formula  case  method  remark  result
gas-phase reaction MoCpEt(CO)3 + SiH4 → MoCpH(CO)3 + SiH3Et  -  transition-state theory on ωB97M(2)//PBE0-D3(BJ)  not checked against measurements; oxidative addition wasn't searched  log10(k′/s⁻¹), with k′ the pseudo-first-order rate constant at 100 Pa co-reactant and 200 °C -28.3; log10(k′/s⁻¹), with k′ the pseudo-first-order rate constant at 100 Pa co-reactant and 300 °C -22.9; log10(k′/s⁻¹), with k′ the pseudo-first-order rate constant at 100 Pa co-reactant and 400 °C -19.1
gas-phase reaction SiH2Cl2 + HF → SiHFCl2 + H2  -  transition-state theory on PBE0-D3(BJ)  not checked against measurements; the barrier from the reactants' complex may be much higher  log10(k′/s⁻¹), with k′ the pseudo-first-order rate constant at 100 Pa co-reactant and 200 °C -9.8; log10(k′/s⁻¹), with k′ the pseudo-first-order rate constant at 100 Pa co-reactant and 300 °C -7.5; log10(k′/s⁻¹), with k′ the pseudo-first-order rate constant at 100 Pa co-reactant and 400 °C -5.8
the gas-phase reaction SiPh(OMe)3 + H2O → Si(OH)(OMe)3 + C6H6  -  transition-state theory on r²SCAN-D4//PBE0-D3(BJ)  not checked against measurements; the barrier from the reactants' complex may be much higher  log10(k′/s⁻¹), with k′ the pseudo-first-order rate constant at 100 Pa co-reactant and 200 °C -12.9; log10(k′/s⁻¹), with k′ the pseudo-first-order rate constant at 100 Pa co-reactant and 300 °C -10.3; log10(k′/s⁻¹), with k′ the pseudo-first-order rate constant at 100 Pa co-reactant and 400 °C -8.5
the gas-phase reaction MoOCl4 + H2 → Mo(O)HCl3 + HCl  -  transition-state theory on PBE0-D3(BJ)  not checked against measurements  log10(k′/s⁻¹), with k′ the pseudo-first-order rate constant at 100 Pa co-reactant and 200 °C -9.4; log10(k′/s⁻¹), with k′ the pseudo-first-order rate constant at 100 Pa co-reactant and 300 °C -7.0; log10(k′/s⁻¹), with k′ the pseudo-first-order rate constant at 100 Pa co-reactant and 400 °C -5.4
gas-phase reaction TiBr4 + H2 → TiHBr3 + HBr  -  transition-state theory on r²SCAN-D4//PBE0-D3(BJ)  not checked against measurements; the saddle lies below the separated products  log10(k′/s⁻¹), with k′ the pseudo-first-order rate constant at 100 Pa co-reactant and 200 °C -14.4; log10(k′/s⁻¹), with k′ the pseudo-first-order rate constant at 100 Pa co-reactant and 300 °C -11.1; log10(k′/s⁻¹), with k′ the pseudo-first-order rate constant at 100 Pa co-reactant and 400 °C -8.7
gas-phase reaction ZnCp2 + H2O → ZnCp(OH) + CpH  -  transition-state theory on ωB97M-V//PBE0-D3(BJ)  not checked against measurements; the barrier from the reactants' complex may be much higher  log10(k′/s⁻¹), with k′ the pseudo-first-order rate constant at 100 Pa co-reactant and 200 °C -1.3; log10(k′/s⁻¹), with k′ the pseudo-first-order rate constant at 100 Pa co-reactant and 300 °C -0.7; log10(k′/s⁻¹), with k′ the pseudo-first-order rate constant at 100 Pa co-reactant and 400 °C -0.3
gas-phase reaction Ru(iPr-amd)2(CO)2 + H2 → RuH(iPr-amd)(CO)2 + HiPr-amd  iPr-amd: N,N'-diisopropylacetamidinato  transition-state theory on ωB97M-V//PBE0-D3(BJ)  not checked against measurements; oxidative addition wasn't searched  log10(k′/s⁻¹), with k′ the pseudo-first-order rate constant at 100 Pa co-reactant and 200 °C -9.6; log10(k′/s⁻¹), with k′ the pseudo-first-order rate constant at 100 Pa co-reactant and 300 °C -7.2; log10(k′/s⁻¹), with k′ the pseudo-first-order rate constant at 100 Pa co-reactant and 400 °C -5.5
the gas-phase reaction Si(OiPr)4 + H2S → Si(OiPr)3(SH) + iPrOH  -  transition-state theory on ωB97M-V//PBE0-D3(BJ)  not checked against measurements; the barrier from the reactants' complex may be much higher  log10(k′/s⁻¹), with k′ the pseudo-first-order rate constant at 100 Pa co-reactant and 200 °C -12.2; log10(k′/s⁻¹), with k′ the pseudo-first-order rate constant at 100 Pa co-reactant and 300 °C -9.8; log10(k′/s⁻¹), with k′ the pseudo-first-order rate constant at 100 Pa co-reactant and 400 °C -8.0
gas-phase reaction SiMe(OMe)3 + HF → SiF(OMe)3 + CH4  -  transition-state theory on r²SCAN-D4//PBE0-D3(BJ)  not checked against measurements; the barrier from the reactants' complex may be much higher  log10(k′/s⁻¹), with k′ the pseudo-first-order rate constant at 100 Pa co-reactant and 200 °C -11.0; log10(k′/s⁻¹), with k′ the pseudo-first-order rate constant at 100 Pa co-reactant and 300 °C -8.7; log10(k′/s⁻¹), with k′ the pseudo-first-order rate constant at 100 Pa co-reactant and 400 °C -7.1
gas-phase reaction Ge(OtBu)4 + HF → GeF(OtBu)3 + tBuOH  -  transition-state theory on ωB97M-V//PBE0-D3(BJ)  not checked against measurements; the barrier from the reactants' complex may be much higher  log10(k′/s⁻¹), with k′ the pseudo-first-order rate constant at 100 Pa co-reactant and 200 °C -1.8; log10(k′/s⁻¹), with k′ the pseudo-first-order rate constant at 100 Pa co-reactant and 300 °C -1.0; log10(k′/s⁻¹), with k′ the pseudo-first-order rate constant at 100 Pa co-reactant and 400 °C -0.4
gas-phase reaction SiMe3(NEt2) + H2O → SiMe2(NEt2)(OH) + CH4  -  transition-state theory on ωB97M-V//PBE0-D3(BJ)  not checked against measurements; the barrier from the reactants' complex may be much higher  log10(k′/s⁻¹), with k′ the pseudo-first-order rate constant at 100 Pa co-reactant and 200 °C -19.4; log10(k′/s⁻¹), with k′ the pseudo-first-order rate constant at 100 Pa co-reactant and 300 °C -15.8; log10(k′/s⁻¹), with k′ the pseudo-first-order rate constant at 100 Pa co-reactant and 400 °C -13.2
gas-phase reaction RuF5 + SiH4 → RuHF4 + SiH3F  -  transition-state theory on r²SCAN-D4//PBE0-D3(BJ)  not checked against measurements; the reactants first form a complex; oxidative addition wasn't searched; at the collision or kT/h limit  log10(k′/s⁻¹), with k′ the pseudo-first-order rate constant at 100 Pa co-reactant and 300 °C 6.8
the gas-phase reaction MoI4 + H2 → MoHI3 + HI  -  transition-state theory on r²SCAN-D4//PBE0-D3(BJ)  not checked against measurements; the saddle lies below the separated products; oxidative addition wasn't searched  log10(k′/s⁻¹), with k′ the pseudo-first-order rate constant at 100 Pa co-reactant and 200 °C -9.0; log10(k′/s⁻¹), with k′ the pseudo-first-order rate constant at 100 Pa co-reactant and 300 °C -6.6; log10(k′/s⁻¹), with k′ the pseudo-first-order rate constant at 100 Pa co-reactant and 400 °C -4.8
gas-phase reaction Ga(tBu)3 + H2O → Ga(tBu)2(OH) + isobutane  -  transition-state theory on ωB97M(2)//PBE0-D3(BJ)  not checked against measurements; the barrier from the reactants' complex may be much higher  log10(k′/s⁻¹), with k′ the pseudo-first-order rate constant at 100 Pa co-reactant and 200 °C -2.7; log10(k′/s⁻¹), with k′ the pseudo-first-order rate constant at 100 Pa co-reactant and 300 °C -1.8; log10(k′/s⁻¹), with k′ the pseudo-first-order rate constant at 100 Pa co-reactant and 400 °C -1.2
gas-phase reaction AlMe3 + NH3 → AlMe2(NH2) + CH4  -  transition-state theory on PBE0-D3(BJ)  not checked against measurements; the barrier from the reactants' complex may be much higher  log10(k′/s⁻¹), with k′ the pseudo-first-order rate constant at 100 Pa co-reactant and 200 °C 1.6; log10(k′/s⁻¹), with k′ the pseudo-first-order rate constant at 100 Pa co-reactant and 300 °C 1.8; log10(k′/s⁻¹), with k′ the pseudo-first-order rate constant at 100 Pa co-reactant and 400 °C 2.0
the gas-phase reaction InCl3 + HF → InFCl2 + HCl  -  transition-state theory on CCSD(T)//ωB97M-V  not checked against measurements; the saddle lies below the separated products; the barrier from the reactants' complex may be much higher  log10(k′/s⁻¹), with k′ the pseudo-first-order rate constant at 100 Pa co-reactant and 200 °C 1.2; log10(k′/s⁻¹), with k′ the pseudo-first-order rate constant at 100 Pa co-reactant and 300 °C 2.0; log10(k′/s⁻¹), with k′ the pseudo-first-order rate constant at 100 Pa co-reactant and 400 °C 2.2
gas-phase reaction Rh(acac)(cod) + H2 → RhH(cod) + Hacac  acac: acetylacetonato, cod: 1,5-cyclooctadiene  transition-state theory on CCSD(T)//PBE0-D3(BJ)  not checked against measurements; the saddle lies below the separated products; oxidative addition wasn't searched  log10(k′/s⁻¹), with k′ the pseudo-first-order rate constant at 100 Pa co-reactant and 200 °C -9.2; log10(k′/s⁻¹), with k′ the pseudo-first-order rate constant at 100 Pa co-reactant and 300 °C -6.5; log10(k′/s⁻¹), with k′ the pseudo-first-order rate constant at 100 Pa co-reactant and 400 °C -4.9
the gas-phase reaction Rh(EtCp)(C2H4)2 + NH3 → Rh(NH2)(C2H4)2 + EtCpH  -  transition-state theory on ωB97M(2)//PBE0-D3(BJ)  not checked against measurements; the saddle lies below the separated products; the barrier from the reactants' complex may be much higher  log10(k′/s⁻¹), with k′ the pseudo-first-order rate constant at 100 Pa co-reactant and 200 °C -17.8; log10(k′/s⁻¹), with k′ the pseudo-first-order rate constant at 100 Pa co-reactant and 300 °C -14.3; log10(k′/s⁻¹), with k′ the pseudo-first-order rate constant at 100 Pa co-reactant and 400 °C -11.9
gas-phase reaction BMe3 + H2O → BMe2(OH) + CH4  -  transition-state theory on r²SCAN-D4//PBE0-D3(BJ)  not checked against measurements; the barrier from the reactants' complex may be much higher  log10(k′/s⁻¹), with k′ the pseudo-first-order rate constant at 100 Pa co-reactant and 200 °C -6.3; log10(k′/s⁻¹), with k′ the pseudo-first-order rate constant at 100 Pa co-reactant and 300 °C -4.8; log10(k′/s⁻¹), with k′ the pseudo-first-order rate constant at 100 Pa co-reactant and 400 °C -3.7
the gas-phase reaction Ag(dmap) + H2O → Ag(OH) + Hdmap  dmap: 1-dimethylamino-2-propoxo  transition-state theory on ωB97M-V//PBE0-D3(BJ)  not checked against measurements; the saddle lies below the separated products; the reactants first form a complex; the barrier from the reactants' complex may be much higher  log10(k′/s⁻¹), with k′ the pseudo-first-order rate constant at 100 Pa co-reactant and 200 °C 4.0; log10(k′/s⁻¹), with k′ the pseudo-first-order rate constant at 100 Pa co-reactant and 300 °C 4.6; log10(k′/s⁻¹), with k′ the pseudo-first-order rate constant at 100 Pa co-reactant and 400 °C 5.1
gas-phase reaction Ge(dmamp)2 + HF → GeF(dmamp) + Hdmamp  dmamp: 1-dimethylamino-2-methyl-2-propoxo  transition-state theory on ωB97M(2)//PBE0-D3(BJ)  not checked against measurements; the reactants first form a complex; the barrier from the reactants' complex may be much higher  log10(k′/s⁻¹), with k′ the pseudo-first-order rate constant at 100 Pa co-reactant and 200 °C 1.6; log10(k′/s⁻¹), with k′ the pseudo-first-order rate constant at 100 Pa co-reactant and 300 °C 1.7; log10(k′/s⁻¹), with k′ the pseudo-first-order rate constant at 100 Pa co-reactant and 400 °C 1.8
the gas-phase reaction Al(NMe2)3 + H2S → Al(NMe2)2(SH) + HNMe2  -  transition-state theory on CCSD(T)//PBE0-D3(BJ)  not checked against measurements; the reactants first form a complex; the barrier from the reactants' complex may be much higher  log10(k′/s⁻¹), with k′ the pseudo-first-order rate constant at 100 Pa co-reactant and 200 °C 3.1; log10(k′/s⁻¹), with k′ the pseudo-first-order rate constant at 100 Pa co-reactant and 300 °C 3.0; log10(k′/s⁻¹), with k′ the pseudo-first-order rate constant at 100 Pa co-reactant and 400 °C 3.0
gas-phase reaction Sn(iPr)(NMe2)3 + NH3 → Sn(NH2)(NMe2)3 + C3H8  -  transition-state theory on ωB97M-V//PBE0-D3(BJ)  not checked against measurements; the barrier from the reactants' complex may be much higher  log10(k′/s⁻¹), with k′ the pseudo-first-order rate constant at 100 Pa co-reactant and 200 °C -16.7; log10(k′/s⁻¹), with k′ the pseudo-first-order rate constant at 100 Pa co-reactant and 300 °C -13.3; log10(k′/s⁻¹), with k′ the pseudo-first-order rate constant at 100 Pa co-reactant and 400 °C -10.9
gas-phase reaction Si(NEtMe)4 + H2O → Si(NEtMe)3(OH) + HNEtMe  -  transition-state theory on ωB97M-V//PBE0-D3(BJ)  not checked against measurements; the barrier from the reactants' complex may be much higher  log10(k′/s⁻¹), with k′ the pseudo-first-order rate constant at 100 Pa co-reactant and 200 °C -10.6; log10(k′/s⁻¹), with k′ the pseudo-first-order rate constant at 100 Pa co-reactant and 300 °C -8.5; log10(k′/s⁻¹), with k′ the pseudo-first-order rate constant at 100 Pa co-reactant and 400 °C -7.0